{"compound": "Mn2YO4", "space_group": "C2/c", "system": "Mn-site Fe (site 1 of 2), x_Fe = 25%", "method": "GGA-PBE", "remark": "not the ground state", "net spin moment of the cell [μB]": 17, "largest spin moment on one atom [μB]": 4.394}
{"compound": "ZrHf3O8", "space_group": "P1", "system": "neutral Hf-site vacancy (site 1 of 3), simulation box of 36 atoms", "method": "r²SCAN", "remark": "doubtful", "net spin moment of the cell [μB]": 2, "largest spin moment on one atom [μB]": 0.750}
{"compound": "Ge3Si3N8", "space_group": "P-6", "system": "neutral N-on-Ge antisite, 28-atom cell", "method": "r²SCAN", "net spin moment of the cell [μB]": 1, "largest spin moment on one atom [μB]": 0.424}
{"compound": "ilmenite-type sodium niobate", "system": "neutral Nb-site vacancy, simulation box of 40 atoms", "method": "GGA-PBE", "net spin moment of the cell [μB]": 5, "largest spin moment on one atom [μB]": 0.806}
{"compound": "MoSeTe", "space_group": "P-6m2", "system": "Te-site Sb, 1/8 substitution", "method": "rVV10", "remark": "doubtful: the moment doesn't fit the electron count, so bands are partly filled on this k-mesh", "net spin moment of the cell [μB]": 0.750, "largest spin moment on one atom [μB]": 0.095}
{"compound": "CSi5N8", "space_group": "I-4", "system": "neutral Si vacancy (site 2 of 2), 56-atom cell", "method": "GGA-PBE", "net spin moment of the cell [μB]": 4, "largest spin moment on one atom [μB]": 0.543}
{"compound": "Nb2LiNaO6", "space_group": "R3", "system": "O-site N (3-fold site), x_N = 16.7%", "method": "GGA-PBE", "net spin moment of the cell [μB]": 1, "largest spin moment on one atom [μB]": 0.849}
{"compound": "Ti3ZrO8", "space_group": "Pm", "system": "Ti-site vanadium (site 1 of 3), 1/6 substitution", "method": "GGA-PBEsol", "net spin moment of the cell [μB]": 0.998}
{"compound": "AuAlC2N4", "space_group": "C2/m", "system": "neutral Al interstitial, 24-atom cell", "method": "HSE06", "remark": "doubtful", "net spin moment of the cell [μB]": 0.496, "largest spin moment on one atom [μB]": 0.055}
{"compound": "In2Ga2AsSb3", "space_group": "P1", "system": "Ti substituting for Ga (next to 4 Sb), 1 in 8", "method": "LDA", "remark": "doubtful: the moment doesn't fit the electron count, so bands are partly filled on this k-mesh", "net spin moment of the cell [μB]": 0.706, "largest spin moment on one atom [μB]": 0.578}
{"compound": "Al3Ga4As7", "space_group": "Cm", "system": "neutral Ga-site vacancy (site 3 of 4), simulation box of 42 atoms", "method": "GGA-PBE", "remark": "doubtful", "net spin moment of the cell [μB]": 1}
{"compound": "ZrLi2TeO6", "space_group": "R3", "system": "neutral Te-site vacancy, simulation box of 40 atoms", "method": "GGA-PBEsol", "net spin moment of the cell [μB]": 6.001, "largest spin moment on one atom [μB]": 0.687}
{"compound": "Sc3InGa2N6", "space_group": "P3m1", "system": "neutral Ga vacancy (site 1 of 2), 48-atom cell", "method": "r²SCAN", "remark": "doubtful: the moment doesn't fit the electron count, so bands are partly filled on this k-mesh", "net spin moment of the cell [μB]": 2.375, "largest spin moment on one atom [μB]": 0.500}
{"compound": "rhombohedral BTO", "system": "neutral Ti-site vacancy, +1.2% biaxial strain in the (0001) plane, 35-atom supercell", "method": "GGA-PBE", "net spin moment of the cell [μB]": 4.001, "largest spin moment on one atom [μB]": 0.269}
{"compound": "AlIn2ScN4", "space_group": "P-42m", "system": "Al-site Hg, 1/4 substitution", "method": "GGA-PBE", "net spin moment of the cell [μB]": 0.928, "largest spin moment on one atom [μB]": 0.111}
{"compound": "Hf2ThO6", "space_group": "P-31m", "system": "neutral native Hf interstitial, simulation box of 27 atoms", "method": "GGA-PBEsol", "net spin moment of the cell [μB]": 1.99, "largest spin moment on one atom [μB]": 0.300}